Simulation summary

| crystal | space group | system | method | remark | result |
|---|---|---|---|---|---|
| BSe | P-3m1 | sheet, 1 layer | r2SCAN+D4 | - | energy of cleavage 0.22 J/m² |
| Mg3Be3NiO8 | #12 | - | PBEsol | doubtful: the cell and its end members may not have kept one structure | E_mix (ref. Mg6NiO8 and Be6NiO8, both Fm-3m) 109.2 meV per atom |
| YCo4Al | #187 | Pt_Co center (6-fold site), 1 in 24 | r2SCAN+rVV10 | - | density of electronic states g(E) within roughly 0.4 eV on either side of the Fermi level 0.762 states/eV per atom; spin polarization near E_F -49.63 %; cell spin magnetic moment 32.02 μ_B; highest spin magnetic moment among all atomic sites 1.815 μ_B |
| PdZn5 | - | (010) film, about 12 Å thick, with In for the outermost Zn | PBEsol | - | average nearest-neighbor distance 2.748 Å; vertical distance between the top and bottom atoms 12.91 Å; nearest-neighbour separation between a substitutional atom and the host film 2.806 Å |
| AgSn4Se5(110) | #87 | 13.0 Å film | PBEsol | - | γ_surf 0.35 J/m² |
| HfFePtAl | F-43m | In substituting for Al, 1 in 8 | PBEsol+DMFT | - | max. long-lived d moment (PM state) 1.357 μ_B; max. d-shell μ_inst 1.996 μ_B |
| Ga5AlAs5Sb | Pm | neutral Ga vacancy (site 4 of 5), 24-atom cell, from the pure elements | r2SCAN+D3(BJ)-ATM | doubtful: it includes the strain energy of another functional's geometry | ΔE_f 2.61 eV |
| AuCu6Sn5 | #6 | - | HSE06 | - | density of electronic states g(E) within roughly 0.4 eV on either side of the Fermi level 0.309 states/eV per atom |
| Rb4OBr2(100) | #139 | 10.8 Å film | HSE03 | - | conduction band minimum below the vacuum level 1.38 eV |
| TaMo3Se6Te2 | #1 | Br_Te center (next to 1 Mo and 2 Ta), 1 in 4 | r2SCAN+D3(BJ) | - | lattice parameter a 3.380 Å; lattice constant b 5.856 Å; unit-cell edge length c 13.64 Å; mean dopant-site bond length (CN = 3) 2.631 Å; per-atom volume change ΔV/V_0 -1.333 % |
| Ru5NiAl6 | #123 | - | HSE06 | - | density of electronic states g(E) within roughly 0.4 eV on either side of the Fermi level 0.478 states/eV per atom |
| Ni3Sn | #194 | Zn_Sn center, 1 in 6 | HSE06 | doubtful: the average over energy may be far from the value at the Fermi level itself, and can even change the other way | density of electronic states g(E) within roughly 0.4 eV on either side of the Fermi level 0.460 states/eV per atom |
| ErCuSi | #194 | neutral Si_Cu center, 24-atom cell, from the pure elements | PET-OMat-S (machine-learned potential) | - | ΔE_f -0.04 eV |
| ordered In0.25Al0.75N | #160 | Ga_Al center (site 1 of 3), 1 in 12 | r2SCAN | - | lattice parameter a 3.197 Å; unit-cell edge length c 31.73 Å; mean dopant-site bond length (CN = 4) 1.968 Å; per-atom volume change ΔV/V_0 0.520 % |
| Co3Ag2Cu2 | R3m | - | PBEsol | - | density of electronic states g(E) within roughly 0.2 eV on either side of the Fermi level 0.688 states/eV per atom; spin polarization near E_F -55.24 %; highest spin magnetic moment among all atomic sites 1.712 μ_B |
| Tl2ReCl6(111) | #225 | 5.6 Å film | HSE06 | not the ground state | total magnetic moment per atom 0.33 μB per atom |